Calculated properties

a free-standing (100) film of 8 cation layers cut from tetragonal (P42/nmc) HfO2, indexed on a 3.6 × 3.6 × 5.2 Å cell, with 1 NH3 taken up on each face per 37 Å² cell / LDA on r2SCAN+rVV10 geometries (remark: not checked against measurements; it may have no barrier to the lower form; only metastable) / E_surf (mean of both faces, relative to the crystal and free NH3 at 0 K): 0.99 J m-2 / energy with respect to the bulk monoclinic (P21/c) phase and isolated NH3 at 0 K: 399.9 meV per cation
S occupying Si sites at the (011) twin plane in C54 TiSi2, 0.88 solute atoms per nm², with a the shortest axis and c the longest / r2SCAN (remark: the solute's site lies off the boundary plane) / shortest S–Ti interatomic distance: 2.46 Å / shortest S–Si interatomic distance: 2.60 Å / net Bader charge of the S solute atom: -1.16 e / extra boundary-normal displacement of the grains compared with the clean boundary (positive = expansion): 0.00 Å
4H-SiC [P63mc], O on C's site, 4H polytype, charge +2, on the C site with 4 Si at 1.88 to 1.90 Å, atom: C with 4 Si at 1.84 to 1.93 Å, 3.1 Å from the defect / r2SCAN ΔSCF (remark: such values missed their lab check) / ΔEB(C 1s) relative to the same site in the perfect lattice: 0.98 eV / C 1s core-level binding energy shift relative to the average over C sites in the perfect crystal: 1.01 eV / initial-state contribution to the C 1s core-level shift relative to the same site in the perfect crystal: 0.98 eV / final-state relaxation contribution to the C 1s BE shift from the perfect-lattice value at the same site: 0.00 eV
2-atom Au cluster on clean Ge(100), p(2×2) asymmetric-dimer reconstruction, lowest-energy structure found, unreacted with the surface / rev-vdW-DF2 (remark: the same calculation in r2SCAN+rVV10 missed its lab check; may include a change of the surface itself) / cluster binding energy per atom vs. separated adatoms on the surface (positive = bound): 0.16 eV / reaction energy for cluster(N) → cluster(N−1) + isolated adatom, all adsorbed: 0.32 eV / excess energy per atom relative to the bulk metal: 0.47 eV / E_bind per atom, free-atom reference (positive = stable): 2.90 eV
bare Cu(111), reaction [C5H7O2]* + HfCpCl3 → Cl* + [C5H7O2]Hf(C5H5)Cl2* (HfCpCl3 = trichloro(cyclopentadienyl)hafnium) at a full inhibitor layer of acetylacetone (enol) (bound by Hacac → C5H7O2* + ½ H2; 2.7 per nm²), 1.48 nm² cell / r2SCAN+rVV10 (remark: not checked against measurements; a product has no bond to the surface, and might desorb) / ΔE_rxn (separated reactants → adsorbed products): -2.02 eV
low-density amorphous InGaZnO4 (4.75 g/cm³), O atom (bonded to 2 In and 1 Ga; 2.37 Å from the defect) at interstitial H (charge +1; as a hydroxyl; nearest metals Ga at 2.4 Å, Zn at 2.6 Å, Ga at 3.2 Å, In at 3.2 Å and Ga at 3.4 Å) / r2SCAN (remark: not checked against measurements; a learned potential made the glass; includes a lasting rearrangement of the glass; without the cell's charged background, about 0.2 eV higher per unit of positive charge; with the core hole its sign may differ) / initial-state chemical shift of the O 1s binding energy from its mean in the defect-free film: -0.36 eV / initial-state contribution to the O 1s binding energy shift, referenced to the same atom with no defect present: 0.11 eV
random wurtzite Ga0.75Al0.25N alloy / r2SCAN / lattice parameter a: 3.164 Å / lattice constant c: 5.140 Å / average Al-N bond length, d_avg: 1.896 Å / average Ga-N bond length, d_avg: 1.947 Å
SiH4 on clean RuAl(110), coverage 1.00 per nm², reacted: split into SiH2 (on Ru) and 2 × H (on Ru), 2 Si-H bonds opened / RPBE / shortest Si(adsorbate)-Ru(surface) bond length: 2.43 Å
bare (0001) surface of α-Al2O3, ordered monolayer of the thiol C12H26S (R-SH → RS* + H*, R = dodecyl, H* on a surface anion), coverage 3.41 molecules nm⁻², 2 per surface cell / optB88-vdW on rev-vdW-DF2 geometries (remark: this kind of calculation missed its lab check; such changes were mostly too negative) / work function change upon coating (vacuum level shift, no band bending): 1.01 eV
amorphous In-Ga-Zn-O (In:Ga:Zn = 1:3:2), O atom (neighbours Ga at 1.83 Å (which has 3 O), Ga at 1.94 Å (4 O), Zn at 2.07 Å (4 O); 1.97 Å from the defect) at an O vacancy holding one H (charge +1; as H on metal; the missing O was bonded to 3 Ga; nearest metals Ga at 1.7 Å, Ga at 1.9 Å, Ga at 2.0 Å, Zn at 3.5 Å and Zn at 3.5 Å) / r2SCAN ΔSCF (remark: not checked against measurements; a learned potential made the glass; without the cell's charged background, about 0.2 eV higher per unit of positive charge) / ΔEB(O 1s) with respect to the pristine-film O average: 0.19 eV
amorphous InGaO_x (In/Ga = 3/1), O atom (bonded to 4 In at 2.18 to 2.33 Å), defect-free, melt-quenched sample 1 / r2SCAN (remark: such values missed their lab check; a learned potential made the glass) / nuclear quadrupole coupling constant C_Q of ¹⁷O: 1.41 MHz / asymmetry parameter of the nuclear quadrupole interaction: 0.70
wurtzite-structure GaN with 16.7% of its cation sites occupied by Lu, cell relaxed to zero stress, single Ga40Lu8N48 SQS, all units switched together via the layered hexagonal phase / r2SCAN+rVV10 / transition-state volume per cation: 23.50 Å3 / axial ratio c/a at the transition state: 1.374 / calculated E_gap (at the transition state): 1.60 eV
polar orthorhombic (Pca21) ZrO2 with Y on 6.25% of the cation sites and compensating vacancies on 1.56% of the O sites, (111) film at +1% biaxial strain, one quasi-random Zr30Y2O63 cell, lowest unconstrained path found for polarization reversal in 32 formula units / PBEsol (remark: not checked against measurements) / energy barrier for polarization reversal: 20.9 meV per formula unit
dissociative ionization of gaseous GaCl(OH) by electron impact to give GaCl + OH⁺ + 2 e⁻ / PBE0-D3(BJ)//ωB97X-D3(BJ) (remark: not checked against measurements) / 0 K thermochemical limit for the reaction: 14.99 eV
α-quartz SiO2(0001) with 9.7 F per nm², etch step (*O)SiF3 + HCl(g) → *OH + SiClF3(g) (HCl breaking the last Si-O back bond; once the site has reacted with 1 HF), 1.44 nm² cell / transition-state theory on HSE06-D3(BJ)//r2SCAN+rVV10 (remark: r2SCAN+rVV10 missed its lab check on barriers; a higher saddle may lie on the way) / base-10 logarithm of the reaction rate in s⁻¹ per unoccupied site, starting from the gaseous reactant at 1 Torr and 25 °C: -23.3 / base-10 logarithm of the reaction rate in s⁻¹ per unoccupied site, starting from the gaseous reactant at 1 Torr and 250 °C: -12.6 / base-10 logarithm of the reaction rate in s⁻¹ per unoccupied site, starting from the gaseous reactant at 1 Torr and 600 °C: -6.8 / log10 of the rate constant in s⁻¹ for passage from the adsorbed state through the TS at 25 °C: -17.4 / log10 of the rate constant in s⁻¹ for passage from the adsorbed state through the TS at 250 °C: -5.6
outward diffusion of N at the Si-terminated MnP-type RhSi(011) surface, axes b < a < c, 1.3 N atoms/nm², from its most stable site up to 2.15 Å deep to that on the surface / rev-vdW-DF2 (remark: not checked against measurements) / overall electronic energy barrier (w/o ZPVE): 0.53 eV / ZPE-corrected barrier minus uncorrected barrier: -0.03 eV / frequency factor at 300 °C: 9.4e+12 s⁻¹
the gas-phase abstraction NbBr5 + CH3 → NbBr4 + CH3Br / r2SCAN-D4//ωB97X-D3(BJ) (remark: the same calculation in ωB97M-V missed its lab check on activation energies) / enthalpic barrier at 298 K from infinitely separated reactants along the doublet reaction path: -2.4 kJ mol⁻¹
SiF_ads → F_ads + Si_ads on tetragonal-phase WSi2(112), Si-terminated / rev-vdW-DF2 (remark: the surface itself rearranges) / F-Si separation at the saddle point for the dissociating bond: 1.79 Å / magnitude of the TS imaginary frequency with the slab atoms held fixed: 167 cm⁻¹ / q_Bader(ads) at the TS: -0.28 e / ΔE_ZPE‡ for the forward reaction: -0.04 eV
reaction RuCp(CO)2* → RuCp(CO)* + CO* on Ru(10-11) / rev-vdW-DF2 (remark: this method puts whole depositions too far uphill) / ΔE_rxn (species adsorbed separately): -0.38 eV
ordinary carbon-carbon bond near the boundary between SiO2 and the polar faces of the 4H polytype of SiC (model 4), 1.1 Å into the 4H-SiC from interface 1, the Si face, (0001), of 4H-SiC against SiO2, total charge 0, reaction: C-C + HCl → C-Cl + H-C / r2SCAN+rVV10 (remark: one path at one site in one model; not checked against measurements) / barrier for the forward reaction: 4.39 eV
the gas-phase reaction Ga(allyl)Cl2 → GaCl2 + allyl / a collision-limit estimate on ωB97M(2)//PBE0-D3(BJ) (remark: not checked against measurements) / log10 of the upper-bound first-order rate constant (s⁻¹) in the high-pressure limit at 200 °C: -9.4 / log10 of the upper-bound first-order rate constant (s⁻¹) in the high-pressure limit at 300 °C: -4.5 / log10 of the upper-bound first-order rate constant (s⁻¹) in the high-pressure limit at 400 °C: -1.1
Ga2O3 (amorphous), O atom (bonded to 3 Ga at 1.81 to 1.96 Å), defect-free, melt-quenched sample 1 / r2SCAN with semicore states (remark: such values missed their lab check; a learned potential made the glass) / nuclear quadrupole coupling constant C_Q of ¹⁷O: 6.08 MHz
amorphous In-Ga oxide (In:Ga = 1:5), In atom (bonded to 6 O; to 5 O without the defect; 3.92 Å from the defect) at interstitial H (charge -1; as H on metal; nearest metals Ga at 1.7 Å, Ga at 1.8 Å, Ga at 2.3 Å, Ga at 2.8 Å and In at 3.3 Å) / HSE06 on r2SCAN geometries (remark: such values missed their lab check, which had only other elements; a learned potential made the glass; usually not the lowest form at this charge) / nuclear quadrupole interaction constant C_Q(¹¹⁵In): 322 MHz
β-silicon nitride, B(Si)–O(N) complex, charge -1, spin 1/2, on the N site with 3 Si at a mean 1.74 Å, about C1 symmetry, nucleus: N with 3 Si at 1.71 to 1.74 Å, 2.86 Å from the atom with the most spin / PBEsol on HSE06 geometries (remark: this charge is never the stable one) / a_iso(¹⁴N): 18.3 MHz / ¹⁴N anisotropic hyperfine constant b (A∥ = a + 2b): 0.99 MHz / CQ(¹⁴N): -2.01 MHz / atomic spin population (Voronoi partitioning): 0.037 electrons
otherwise Cl-passivated Si(001)-2×1 surface, reaction SiH2(g) → SiH2* (addition to dangling bonds; the Si atom bridges the two sites) at the two atoms of one dimer (bare Ge and bare Ge), surface supercell of 2.36 nm² / r2SCAN+rVV10 / final-state Si–Ge bond length (shorter of the two bonds formed): 2.34 Å / length of the longer of the two newly formed Si–Ge bonds in the product: 2.34 Å
H–Si(100)-2×1 (two H per dimer, one on each Si), ordered monolayer of the alkyne C12H5F17 (Si-H* + R-C≡CH → Si-CH=CHR*, R = 1H,1H,2H,2H-perfluorodecyl), coverage 2.26 molecules nm⁻², 2 per surface cell / rev-vdW-DF2 / total number of gauche linkages in the tails: 0 per cell / mean number of surface anchoring bonds: 1 per molecule / bond length ⟨r(C_mol–Si_surf)⟩: 1.88 Å
rupture of the Hf–N bond of Hf(OH)3-NHHf(OH)3 (a molecular model of the oxidised surface of hafnium nitride) by the HF2⁻ anion in water, plus 3 explicit H2O, etchant conc. 1 M, route beginning with attachment of the incoming group to the metal / ωB97M-V/SMD//B3LYP-D4 (remark: this method missed its lab check; includes the metal's uptake of water; the metal may hold too few waters; forms with a further bridge, which can be much lower, were left out) / free energy of the pre-reaction complex with respect to the isolated reactants at 25 °C: -150.7 kJ mol⁻¹ / ΔG of TS1 for Hf-F bond formation at 25 °C with respect to the separate reactants: -136.5 kJ mol⁻¹ / Gibbs free energy of the intermediate (bond intact, new non-water ligand on the metal) relative to the separated reactants at 25 °C: -206.0 kJ mol⁻¹ / relative free energy of TS2 at 25 °C (Hf-N cleavage, separated reactants taken as zero): -151.8 kJ mol⁻¹ / ΔGPC relative to isolated reactants (T = 25 °C): -264.9 kJ mol⁻¹
amorphous InZnO_x (In/Zn = 1/5), Zn atom (bonded to 3 O; to 4 O without the defect; 1.66 Å from the defect) at an O vacancy (charge 0; the missing O was bonded to 1 In and 3 Zn; nearest metals Zn at 1.7 Å, Zn at 1.8 Å, Zn at 2.1 Å, In at 2.2 Å and Zn at 2.9 Å) / HSE06 on r2SCAN geometries (remark: such values missed their lab check; a learned potential made the glass; it may ionize in a larger cell) / C_Q(⁶⁷Zn): -9.4 MHz
Mo (molybdenum) [Im-3m], Cl–vacancy complex, chlorine uptake from HCl with H2 evolution, at a site bordered by 9 Mo, counting the cost of creating the vacancy / r2SCAN (remark: not checked against measurements) / dissolution energy neglecting zero-point vibrations: 4.15 eV / zero-point-corrected energy of solution ΔE_sol: 4.14 eV
amorphous TiO2 with 4.1 OH/nm², reaction O-H* + Hf(MeCp)2Me(OMe) → O-Hf(MeCp)2(OMe)* + CH4 (Hf(MeCp)2Me(OMe) = methoxo(methyl)bis(methylcyclopentadienyl)hafnium), supercell area of 1.46 nm² / ωB97M-V//r2SCAN+rVV10 (remark: not checked against measurements; one patch of a glass that a learned potential made) / ΔE_rxn (separated reactants → adsorbed products): -3.30 eV / reaction energy to the fully separated products, referenced to the separated reactants: -2.97 eV / energy required to desorb the gaseous product: 0.33 eV
reaction SiH2N(C(CH3)(NCH(CH3)2))(CH(CH3)2)* → SiHN(C(CH3)(NCH(CH3)2))(CH(CH3)2)* + H* on Ni/Si-terminated NiSi(010) (axes b < a < c) / harmonic transition-state theory on optB88-vdW//rev-vdW-DF2 (remark: the same calculation in rev-vdW-DF2 missed its lab check on barriers) / lg(k_fwd/s⁻¹) at 200 °C: 9.2 / lg(k_fwd/s⁻¹) at 300 °C: 9.9 / lg(k_fwd/s⁻¹) at 400 °C: 10.4 / log₁₀(k_−1/s⁻¹), reverse step, per site with θ = 1 for each reacting adsorbate, T = 300 °C: 9.0
GaSb (gallium antimonide) [F-43m], full screw dislocation, Burgers vector 1/2⟨110⟩, line along ⟨110⟩, core structure: glide set, reconstructed with a double period, dipole array with cores 21 Å apart / r2SCAN (remark: this method missed its lab check; the lowest core is split in two, so its energy depends on the cell) / excess core energy per unit length over the most stable r2SCAN core structure: 0.042 eV/Å